Calculated properties

| Compound | Symmetry | Theory | Remark | Highest phonon wavenumber at q = 0 (without LO–TO splitting) [cm⁻¹] |
|---|---|---|---|---|
| In3AsSb2 | P3m1 | r2SCAN | without LO-TO splitting | 206 |